Calculated properties

Compound & Symmetry & Case & Method & Remark & Result \\
\hline
Mn2CoSn & F-43m & - & MACE-MPA-0 (machine-learned potential) & - & lowest optical-branch frequency at the BZ center (negative for an imaginary mode) 151.2 cm^-1 \\
KSrMg$_{4}$ & F-43m & - & MACE-MPA-0 (machine-learned potential) & without LO-TO splitting & maximum zone-center phonon frequency (no LO-TO splitting) 202 cm^-1 \\
Ba$_{3}$FeNb$_{2}$O$_{9}$ & P-3m1 & - & DFT (PBEsol) & - & second-order elastic constant C$_{13}$ 95.14 GPa; second-order elastic constant C$_{33}$ 277.6 GPa; second-order elastic constant C$_{44}$ 74.28 GPa; max. atomic spin moment m$_{s}$ 3.588 μB; ν$_{VRH}$ 0.279; longitudinal wave speed c$_{L}$ in a polycrystal 6.310 km s⁻¹ \\
ZrMo2O8 & Pmn21 & +0.8% biaxial strain in the (001) plane & DFT (PBEsol) & - & static dielectric constant κ 12 \\
rock salt LaO & Fm-3m & - & DFT (r2SCAN) & - & electronic density of states near the Fermi level (within about 0.2 eV) 0.501 states/eV per atom; average band velocity magnitude at E$_{F}$ 7.090 10⁵ m/s; direction-averaged Drude plasma frequency 6.680 eV; direction-averaged resistivity scaling figure of merit (ρ$_{0λ}$) 8.739 10⁻¹⁶ Ω m² \\
ZnAl$_{6}$SnN$_{8}$ & P-42m & - & DFT (r2SCAN) & - & calculated lowest direct band-gap energy E$_{dir}$ 2.601 eV \\
Co$_{2}$Ni$_{3}$Ag & P4/mmm & (001) biaxial strain, ε = -0.75% & DFT (PBEsol) & - & magnetization M 0.9 μB per atom \\
BeHg6Se5Te2 & R3m & - & DFT (PBEsol) & - & G$_{H}$ 15.32 GPa; aggregate Young's modulus Y (VRH) 41.72 GPa; second-order elastic constant C$_{11}$ 72.33 GPa; second-order elastic constant C$_{12}$ 38.12 GPa; second-order elastic constant C$_{13}$ 36.60 GPa; second-order elastic constant C$_{33}$ 88.04 GPa \\
W$_{2}$GaP & P4mm & - & HSEsol & - & incompressibility 206 GPa \\
K2HgSiSe4 & I-42m & +1.2% uniaxial strain along [001] & DFT (r2SCAN) & - & cell volume per atom 28 Å^3/atom \\
Ti$_{6}$ZnGa & Pm-3 & - & PET-OMAD-S (machine-learned potential) & - & ΔE$_{f}$ -0.2 eV atom⁻¹ \\
InAlO3 & R3m & at 3 GPa & DFT (r2SCAN) & - & cell volume per atom 11 Å^3/atom \\
Mo$_{2}$SSe$_{2}$Te & P3m1 & - & DFT (r2SCAN) & doubtful: it includes the strain energy of another functional's geometry & ΔE$_{f}$ -0.4 eV atom⁻¹ \\
Li$_{4}$HF$_{3}$ & Pm-3m & - & PBEsol+D3(BJ) & - & average high-frequency dielectric constant 2.368; static refractive index n(0) averaged over directions 1.539; signed birefringence (n$_{ε}$ − n$_{ω}$) 0.000 \\
LaZrPO$_{6}$ & P312 & - & DFT (r2SCAN) & - & D$_{calc}$ 5.161 g/cm3; avg. NN distance r$_{NN}$ 1.848 Å; unit-cell edge length a 5.121 Å; lattice constant c 5.059 Å; mean distance between the phosphorus site and the 6 closest atoms 1.727 Å \\
Zn$_{3}$GaAlO$_{6}$ & R3m & - & DFT (PBEsol) & - & conduction-band effective mass 0.22 m_0 \\